Compound; Space group; System; Functional; Result
MgZnO2; P3m1; +1.5% biaxial strain in the (0001) plane, other dimensions held; PBEsol; "energy relative to the unstrained cell 4.168 meV/atom; mean in-plane stress, positive in tension 4.489 GPa"
SnSi₃; P3m1; -2% (0001) biaxial strain; PBE; "energy relative to the unstrained cell 10.00 meV/atom; mean in-plane stress, positive in tension -3.462 GPa"
AlScN₂; R3̄m; +1.6% (0001) biaxial strain, out-of-plane dimension fixed; PET-OMAD-S+D3(BJ) (machine-learned potential); "energy relative to the unstrained cell 8.717 meV/atom; mean in-plane stress, positive in tension 8.904 GPa"
wurtzite InN; P6₃mc; +4.5% (0001) biaxial strain, out-of-plane dimension fixed; PBEsol; "energy relative to the unstrained cell 54.93 meV/atom; mean in-plane stress, positive in tension 11.81 GPa"
ZB InP; -; uniaxially strained by -1.5% along [111], zero transverse strain; GFN1-xTB (tight binding); "energy relative to the unstrained cell 2.098 meV/atom; uniaxial stress, positive in tension -1.705 GPa"
ZnTe; F-43m; -1% biaxial strain in the (110) plane; bond-order (force field); "energy relative to the unstrained cell 1.578 meV/atom; mean in-plane stress, positive in tension -0.925 GPa"
TiSi₂C₃; P3m1; +1.5% (0001) biaxial strain, out-of-plane dimension fixed; PBEsol; "energy relative to the unstrained cell 7.103 meV/atom; mean in-plane stress, positive in tension 7.065 GPa"
ZrO2; P42/nmc; +2% biaxial strain in the (001) plane; PBEsol; "energy relative to the unstrained cell 14.58 meV/atom; mean in-plane stress, positive in tension 10.64 GPa"
β-cristobalite SiO₂; I4̄2d; +0.75% (001) biaxial strain; non-SCC DFTB (tight binding); "energy relative to the unstrained cell 0.194 meV/atom; mean in-plane stress, positive in tension 0.293 GPa"
w-AlN; -; -1% (0001) biaxial strain; PBEsol; "energy relative to the unstrained cell 3.334 meV/atom; mean in-plane stress, positive in tension -4.676 GPa"
CuAu-ordered Ga2PAs; P-4m2; -1% biaxial strain in the (001) plane; GFN1-xTB (tight binding); "energy relative to the unstrained cell 1.561 meV/atom; mean in-plane stress, positive in tension -1.058 GPa"
wurtzite CdS; -; +1.5% (0001) biaxial strain; Stillinger-Weber (force field); "energy relative to the unstrained cell 4.713 meV/atom; mean in-plane stress, positive in tension 1.984 GPa"
BN; P6̄m2; -4.5% (0001) biaxial strain; rev-vdW-DF2; "energy relative to the unstrained cell 137.4 meV/atom; mean in-plane stress, positive in tension -60.93 GPa"
C15 Mo₂Zr; -; -2.4% (001) biaxial strain; EAM (force field); "energy relative to the unstrained cell 23.93 meV/atom; mean in-plane stress, positive in tension -9.030 GPa"
ZnSiN₂; R3̄m; +2% (112̄0) biaxial strain; PET-OMat-S (machine-learned potential); "energy relative to the unstrained cell 9.884 meV/atom; mean in-plane stress, positive in tension 8.785 GPa"
AlB2P2As; I-4m2; +1.5% uniaxial strain along [001], other dimensions held; LDA; "energy relative to the unstrained cell 2.616 meV/atom; uniaxial stress, positive in tension 3.796 GPa"